According to PET-MAD-S 1.6 (machine-learned potential), TaHfSi(0 1 0) (space group Pnma, #62) (slab thickness = 5.4 Å) has a surface energy of 2.78 J/m2.
According to DFT-PBEsol, NiTiS₂(0 1 0) (space group Imm2, #44) (slab thickness = 11.2 Å) has a density of states within about 0.2 eV of the Fermi level of 0.559 states/eV per atom.
According to MACE-MPA-0 (machine-learned potential), the (100) surface of HfW (space group Cmmm) (6.7 Å film) has a surface energy of 2.13 J/m2.
At the DFT-PBEsol level, the (010) surface of SnSiO4 (space group Cmmm) (6.4 Å film) shows a theoretical band gap of 1.64 eV.
At the PBE+D3(BJ) level, an ultrathin sheet of CuSnO₂ (space group P4mm, #99) (4L) (remark: doubtful) shows a work function of 4.87 eV.
According to PET-OMat-S (machine-learned potential), a neutral Al vacancy in theta-Al2Cu (space group I4/mcm) (24-atom cell, Cu-rich) has a formation energy of 0.75 eV.
According to PBE+D3(BJ), substitutional antimony on the tellurium site (Sb_Te) in Sn₂SSe₂Te (space group P3m1, #156) (ε_biaxial = -1%, strain plane (0001) in the ordered-cell basis, doping level 1/4) has a lattice constant a of 3.816 Å, a lattice constant c of 12.15 Å, a mean distance from the doped site to its 3 nearest neighbours of 3.019 Å and a change in volume per atom of -0.138 %.
At the DFT-PBE level, NiH(1 1 0) (space group Fm-3m, #225) (slab thickness = 21.1 Å) shows a theoretical band gap of 0.00 eV.
At the DFT-PBEsol level, ordered In₀.₅Ga₀.₅S (space group Pmn2₁, #31) shows a static dielectric constant of 16.6.
According to MS2, AlGa3N4 (space group Cm) (remark: doubtful: it includes the strain energy of another functional's geometry) has a formation energy of -0.69 eV/atom.
At the DFT-PBE level, monoclinic CoGe(1 0 0) (slab thickness = 17.1 Å) (remark: doubtful: it includes the strain energy of another functional's geometry) shows a surface energy of 1.63 J/m2.
According to DFT-PBEsol, Al₂Tl₂AuCo(11-20) (space group R-3m, #166) (slab thickness = 8.4 Å) has a density of states within about 0.2 eV of the Fermi level of 0.634 states/eV per atom.
According to DFT-PBE, Al3Ni (space group Pm-3m) has a density of states within about 0.2 eV of the Fermi level of 0.485 states/eV per atom and a mean Fermi velocity of 6.989 10⁵ m/s.
At the DFT-PBE level, GaAlNP (space group R3m) shows a lattice constant a of 3.549 Å and a lattice constant c of 17.54 Å.
According to hybrid DFT (HSE06), ordered Cd₀.₅Zn₀.₅S(10-10) (space group P6₃mc, #186) (slab thickness = 10.4 Å) has a theoretical smallest direct gap of 2.212 eV.
According to optB88-vdW, NbHfN₂(0 0 1) (space group Pmmn, #59) (slab thickness = 15.8 Å) has a work function of 3.19 eV.